DFT results

Compound; Space group; Case; Theory; Energy relative to the unstrained cell [meV/atom]; Mean in-plane stress, positive in tension [GPa]
MoW2Si6; C222, no. 21; +1% equibiaxial strain in (001), other strain components zero; r2SCAN meta-GGA; 4.321; 5.050
Rb2Au2I5Cl; Cm; -2% biaxial strain in the (100) plane; DFT-LDA; 5.597; -1.415
SiGe; P63mc; -4.5% biaxial strain in the (0001) plane, other dimensions held; GFN1-xTB (tight binding); 64.20; -11.02
TiZrHf2Si4; Pm, no. 6; (010) in-plane biaxial strain of -0.8%; PET-OMAD-S (machine-learned potential); 1.771; -2.205